First-principles data

DFT-LDA gives the (110) tetragonal TaPd2Cu surface [#123] (4.0 Å film) a mean density of states in a window of roughly ±0.2 eV centred on EF of 0.973 states/eV per atom. HSE12 gives the (10-10) hexagonal MgAg3Zn3 surface [#176] (13.0 Å film) a mean density of states in a window of roughly ±0.2 eV centred on EF of 0.239 states/eV per atom. PET-MAD-S 1.6 (machine-learned potential) gives monoclinic HfWS4 [#4] a lowest optical-branch frequency at the BZ center (negative for an imaginary mode) of 62.70 cm-1. HISS predicts that the (11-20) surface of BaAgZn2 [R3m] (6.7 Å film) (remark: doubtful: it includes the strain energy of another functional's geometry) has a γ_surf of 0.6 J m-2.